| formula | system | theory | remark | 0 K thermochemical threshold energy [eV] |
|---|---|---|---|---|
| gas-phase electron-impact dissociative ionization e + CuCl(NH3) → CuCl⁺ + NH3 + 2e | - | r2SCAN-D4//ωB97X-D3(BJ) | not checked against measurements | 11.79 |
| the gas-phase dissociative electron attachment e⁻ + GaH2(NiPr2) → GaH(NiPr2) + H⁻ | - | ωB97M-V//ωB97X-D3(BJ) | not checked against measurements | 2.71 |
| the gas-phase dissociative ionization e⁻ + Zn(dmae)2 → Zn(dmae)⁺ + dmae + 2 e⁻ | dmae: 2-dimethylaminoethoxo | r2SCAN-D4//ωB97X-D3(BJ) | not checked against measurements | 10.54 |
| dissociative electron capture by ZrH yielding Zr⁻ + H in the gas phase | - | ωB97M-V//ωB97X-D3(BJ) | not checked against measurements; a ground state's spin is unsure; an atom's spin-orbit lowering may be too small | 2.21 |
| the gas-phase dissociative electron attachment e⁻ + Ta(allyl)Cl4 → Ta(allyl)Cl3⁻ + Cl | - | ωB97M-V//ωB97X-D3(BJ) | not checked against measurements | 1.05 |
| gas-phase dissociative electron attachment e⁻ + TiCp(OMe)3 → Ti(OMe)3 + Cp⁻ | - | PBE0-D3(BJ)//ωB97X-D3(BJ) | not checked against measurements | 1.16 |
| the gas-phase dissociative electron attachment e⁻ + InH(OH2) → InH⁻ + H2O | - | CCSD(T)//ωB97X-D3(BJ) | not checked against measurements | -0.05 |
| gas-phase dissociative electron attachment e⁻ + V(iPr)Cl3 → VCl3 + iPr⁻ | - | B2GP-PLYP-D3(BJ)//ωB97X-D3(BJ) | not checked against measurements; spin-contaminated | 1.88 |
| the gas-phase dissociative electron attachment e⁻ + SiMe2(OtBu) → SiMe2⁻ + OtBu | - | B2GP-PLYP-D3(BJ)//ωB97X-D3(BJ) | not checked against measurements | 3.50 |
| gas-phase electron-impact dissociative ionization e + ZnHF → ZnF⁺ + H + 2e | - | r2SCAN-D4//ωB97X-D3(BJ) | not checked against measurements | 13.07 |
| gas-phase dissociative ionization e⁻ + SiMe3(StBu) → SiMe3⁺ + StBu + 2 e⁻ | - | B2GP-PLYP-D3(BJ)//ωB97X-D3(BJ) | not checked against measurements | 9.97 |
| gas-phase ion-pair formation e⁻ + SiH2(NMe3) → SiH2⁻ + NMe3⁺ + e⁻ | - | B2GP-PLYP-D3(BJ)//ωB97X-D3(BJ) | not checked against measurements | 8.09 |